DFT results

co-substituted antipolar Pbca-Hf$_{0.5}$Zr$_{0.5}$O$_{2}$ with Al at a cation fraction of 3.12% and H at an anion fraction of 1.56%, 0 GPa, Zr$_{16}$Hf$_{15}$AlO$_{63}$H quasirandom supercell, single configuration
functional: HSE06 on r2SCAN+rVV10 geometries
remark: not checked against measurements
energy difference from the polar Pca2_1 phase, E − E(Pca2_1): -2.5 meV per formula unit

antipolar orthorhombic (Pbca) Hf0.5Zr0.5O2 with Ag on 6.25% of the cation sites and compensating vacancies on 4.69% of the O sites, stress-free, one quasi-random Hf15Zr15Ag2O61 cell
functional: HSE06 on r2SCAN+rVV10 geometries
remark: not checked against measurements
energy difference from the polar Pca2_1 phase, E − E(Pca2_1): -6.8 meV per formula unit

Tm-doped monoclinic HfO$_{2}$ (P21/c) with Tm on 12.5% of cation sites and charge-compensating vacancies on 3.12% of O sites, 0 GPa, Hf$_{28}$Tm$_{4}$O$_{62}$ quasirandom supercell, single configuration
functional: r2SCAN+rVV10
remark: not checked against measurements
energy difference from the polar Pca2_1 phase, E − E(Pca2_1): -21.4 meV per formula unit

lanthanum- and hydrogen-doped tetragonal Hf$_{0.5}$Zr$_{0.5}$O$_{2}$ (space group P42/nmc) with La on 3.12% of the cation sites and H on 1.56% of the anion sites, 0 GPa, Zr$_{16}$Hf$_{15}$LaO$_{63}$H quasirandom supercell, single configuration
functional: HSE06 on r2SCAN+rVV10 geometries
remark: the same calculation in r2SCAN+rVV10 missed its lab check
energy difference from the polar Pca2_1 phase, E − E(Pca2_1): 54.4 meV per formula unit

Ho-doped tetragonal (P42/nmc) ZrO$_{2}$ with Ho on 12.5% of cation sites and compensating vacancies on 3.12% of O sites, 0 GPa, Zr$_{28}$Ho$_{4}$O$_{62}$ quasirandom supercell, single configuration
functional: PBEsol
remark: the same calculation in r2SCAN+rVV10 missed its lab check; a more distorted form of the stress-free polar phase is lower
energy difference from the polar Pca2_1 phase, E − E(Pca2_1): -47.8 meV per formula unit

co-substituted antipolar Pbca-Hf$_{0.5}$Zr$_{0.5}$O$_{2}$ with Sc at a cation fraction of 6.25% and H at an anion fraction of 3.12%, 0 GPa, Hf$_{15}$Zr$_{15}$Sc$_{2}$O$_{62}$H$_{2}$ quasirandom supercell, single configuration
functional: HSE06 on r2SCAN+rVV10 geometries
remark: not checked against measurements
energy difference from the polar Pca2_1 phase, E − E(Pca2_1): -6.8 meV per formula unit

Tm-doped tetragonal (P42/nmc) ZrO$_{2}$ with Tm on 12.5% of cation sites and compensating vacancies on 3.12% of O sites, 0 GPa, Zr$_{28}$Tm$_{4}$O$_{62}$ quasirandom supercell, single configuration
functional: LDA
remark: the same calculation in r2SCAN+rVV10 missed its lab check
energy difference from the polar Pca2_1 phase, E − E(Pca2_1): -58.4 meV per formula unit

non-polar orthorhombic (Pbcn) ZrO2 with N on 3.12% of the anion sites and Cl on 3.12% of the anion sites, fully relaxed Zr$_{32}$O$_{60}$N$_{2}$Cl$_{2}$ supercell
functional: r2SCAN
remark: not checked against measurements
energy difference from the polar Pca2_1 phase, E − E(Pca2_1): 28.3 meV per formula unit

m-Hf$_{0.5}$Zr$_{0.5}$O$_{2}$ (space group P21/c) with substitutional Al at 6.25% of cation sites and F at 3.12% of anion sites, 0 GPa, Hf$_{15}$Zr$_{15}$Al$_{2}$O$_{62}$F$_{2}$ quasirandom supercell, single configuration
functional: LDA
remark: not checked against measurements
energy difference from the polar Pca2_1 phase, E − E(Pca2_1): -43.6 meV per formula unit

m-phase HfO$_{2}$ (P21/c) containing lanthanum at 6.25% and phosphorus at 6.25% of all cations, 0 GPa, Hf$_{28}$La$_{2}$P$_{2}$O$_{64}$ quasirandom supercell, single configuration
functional: LDA
remark: not checked against measurements; the polar phase is strongly distorted
energy difference from the polar Pca2_1 phase, E − E(Pca2_1): -37.4 meV per formula unit

antipolar orthorhombic (Pbca) HfO$_{2}$ co-doped with 3.12 cat.% Sr and 6.25 cat.% Nb, 0 GPa, Hf$_{29}$Nb$_{2}$SrO$_{64}$ quasirandom supercell, single configuration
functional: LDA
remark: not checked against measurements
energy difference from the polar Pca2_1 phase, E − E(Pca2_1): -19.1 meV per formula unit

Y/Gd co-doped ZrO$_{2}$ (3.12/3.12 cat.%, antipolar o-phase, Pbca) with 1.56% of its O sites vacant for charge balance, 0 GPa, Zr$_{30}$YGdO$_{63}$ quasirandom supercell, single configuration
functional: r2SCAN+rVV10
remark: not checked against measurements
energy difference from the polar Pca2_1 phase, E − E(Pca2_1): -8.8 meV per formula unit

Si-doped t-Hf$_{0.25}$Zr$_{0.75}$O$_{2}$ (P42/nmc, 6.25% Si on cation sites), 0 GPa, Zr$_{23}$Hf$_{7}$Si$_{2}$O$_{64}$ quasirandom supercell, single configuration
functional: PBEsol
remark: the same calculation in r2SCAN+rVV10 missed its lab check; a more distorted form of the stress-free polar phase is lower
energy difference from the polar Pca2_1 phase, E − E(Pca2_1): -25.6 meV per formula unit

Ca-doped tetragonal (P42/nmc) Hf$_{0.25}$Zr$_{0.75}$O$_{2}$ with Ca on 3.12% of cation sites and compensating vacancies on 1.56% of O sites, 0 GPa, Zr$_{24}$Hf$_{7}$CaO$_{63}$ quasirandom supercell, single configuration
functional: r2SCAN+rVV10
remark: this method missed its lab check
energy difference from the polar Pca2_1 phase, E − E(Pca2_1): 24.0 meV per formula unit

m-phase Hf$_{0.5}$Zr$_{0.5}$O$_{2}$ (P21/c) containing barium at 6.25% and tantalum at 12.5% of all cations, 0 GPa, Hf$_{13}$Zr$_{13}$Ta$_{4}$Ba$_{2}$O$_{64}$ quasirandom supercell, single configuration
functional: HSE06 on r2SCAN+rVV10 geometries
remark: not checked against measurements; the monoclinic phase is strongly distorted
energy difference from the polar Pca2_1 phase, E − E(Pca2_1): -83.6 meV per formula unit

P42/nmc HfO$_{2}$ with S replacing 1.56% of the anions, fully relaxed Hf$_{32}$O$_{63}$S supercell
functional: LDA
remark: the same calculation in r2SCAN+rVV10 missed its lab check; the tetragonal cell is distorted, and is tetragonal only on average
energy difference from the polar Pca2_1 phase, E − E(Pca2_1): 73.9 meV per formula unit